Calculated properties

amorphous Ga-Zn oxide (Ga:Zn = 2:1), Ga atom (neighbours O at 1.83, 1.84 and 1.88 Å; H at 1.56 Å; nearest metal Ga at 2.96 Å; 1.56 Å from the defect) at interstitial H (charge -1; as H on metal; nearest metals Ga at 1.6 Å, Ga at 2.1 Å, Ga at 2.9 Å, Zn at 3.1 Å and Zn at 3.2 Å)
functional: LAK on r2SCAN geometries
remark: such values missed their lab check; a learned potential made the glass; usually not the lowest form at this charge; includes a lasting rearrangement of the glass
⁷¹Ga quadrupolar coupling constant C_Q: -13.8 MHz
electric field gradient asymmetry parameter: 0.43

CH₃C(CH)O* → CH₃C(C)O* + H* on Ni(111)
functional: RPBE//rev-vdW-DF2
remark: not checked against measurements
ΔE_rxn (species adsorbed separately): 0.05 eV